Fe3WN4 [Pm-3m] by r2SCAN -> ΔEf -0.1 eV per atom
Tl2RuF6 [C2/m] by r2SCAN -> largest local moment 1.15 μB, volume magnetization μ0M 0.00 T, E(lowest non-FM order) − E(FM) -1 meV per magnetic atom
SeO2 [P21/m] by r2SCAN+rVV10 -> ρ 4.07 g/cm³, cohesive energy (E_coh) 3.44 eV per atom, electronic density of states at the Fermi level N(EF) 0.087 per eV per atom [expt.: SeO2 (selenolite, tetragonal, P42/mbc): density 4.161 g/cm³ (299 K, X-ray diffraction)]
K2Si5S11 [P1] by r2SCAN+rVV10 -> net spin moment 0.0 μB/atom
PbMnF6 [R-3] by r2SCAN+U -> ρ 5.06 g/cm³, energy above the convex hull of competing phases 154 meV/atom
BaBiO2I [Cmcm] by HSE06 with spin-orbit coupling -> HSE06 direct–fundamental gap difference including SOC 0.19 eV, HSE06 band gap reduction due to spin-orbit coupling 0.22 eV
Gd2IrGe [Amm2] by r2SCAN -> largest local moment 7.10 μB, volume magnetization μ0M 0.01 T, abs(P(EF)) 12 %, E(lowest non-FM order) − E(FM) -8 meV per magnetic atom
FePdPt [Imm2] by PBE -> ρ 13.60 g/cm³, energy above the convex hull of competing phases 13 meV/atom, cohesive energy (E_coh) 4.88 eV per atom, electronic density of states at the Fermi level N(EF) 0.70 per eV per atom
CuTa3Se6 [P-62m] by r2SCAN -> ΔEf -0.8 eV per atom
ScCuGe [R3m] by r2SCAN -> volume per atom 17 Å³/atom
LiVF3 [R-3c] by PBE -> net spin moment 0.6 μB/atom
spinel CdIn2O4, ISPIN = 1 by r2SCAN -> ρ 6.92 g/cm³, cohesive energy (E_coh) 4.16 eV per atom [expt.: CdIn2O4 (spinel, Fd-3m): density 6.92 g/cm³ (powder)]
alpha-KNO3 [Pnma] by HSE06 -> computed minimum direct band gap 5.00 eV
Ca4TiN4 [P-1] by PBE -> ρ 3.06 g/cm³, energy above the convex hull of competing phases -50 meV/atom, cohesive energy (E_coh) 4.93 eV per atom
NiRhF7 [C2/m] by r2SCAN+U -> volume per atom 15 Å³/atom
Li2NiF6 [P42/mnm] by r2SCAN+U -> ΔEf -2.3 eV per atom